Formula & Symmetry & System & Method & Result \\
\hline
GdPtSi & P63/mmc & - & DFT (r2SCAN) & net magnetic moment 0.00 μB/atom \\
Na3MoCl6 & P-31c & - & DFT-PBE & density 2.41 g/cm³; energy above competing phases 10 meV/atom; cohesive energy 3.29 eV/atom \\
TaTlCs₂S₄ & Aem2, #39 & - & hybrid DFT (HSE06) & calculated band gap 3.51 eV \\
CrYO₃ & Pnma, #62 & double counting: following, kelvin: 600 & PBEsol+DMFT at 600 K, paramagnetic & paramagnet's gap by DMFT 2.6 eV; paramagnet's largest lasting local moment along one axis by DMFT 2.9 μB; largest instantaneous local moment along one axis by DMFT 3.05 μB \\